NaLiS2 [P63/mmc], +1.5% biaxial strain in the (0001) plane; DFT (LDA); CBM effective mass 0.37 m0
GeSc4Te7 [P-3m1, #164]; rev-vdW-DF2; CBM effective mass 0.61 m0
O4SiSn [P2_1, #4]; DFT-PBE; CBM effective mass 0.55 m0
Ga4AlAs5 [I-4]; PBE+D3; CBM effective mass 0.04 m0
HfO8Si2Zr [P2, #3]; DFT-r2SCAN; CBM effective mass 0.98 m0
cubic perovskite CdF3K, at 12 GPa; DFT-r2SCAN; CBM effective mass 0.47 m0
AlBN3Sc [P3m1, #156]; DFT-r2SCAN (remark: doubtful); CBM effective mass 2.22 m0
Br3Cs2I3Pb2 [Cmmm, #65]; LAK; CBM effective mass 0.19 m0
GeO3Ti [P4mm, #99]; r2SCAN+SOC (remark: doubtful); CBM effective mass 1.28 m0
Hf3N8Si3 [Pm, #6]; GLLB-SC; CBM effective mass 0.54 m0
MgO6Sn5 [Pm, #6]; PBE+D3(BJ); CBM effective mass 0.49 m0
F2LuSe2Y [R-3m, #166], +0.8% biaxial strain in the (0001) plane; DFT-PBE; CBM effective mass 0.52 m0
Br6CsGe2K [Pm, #6], -1% uniaxial strain along [100]; DFT-r2SCAN; CBM effective mass 0.58 m0
Sc2GeSiO7 [Cm]; vdW-DF-cx; CBM effective mass 2.43 m0
NbReS4, 2D sheet; DFT-PBE; CBM effective mass 0.87 m0
YSc2InN4 [I4/mmm], +2.25% shear strain between [110] and [001]; r2SCAN+rVV10; CBM effective mass 0.35 m0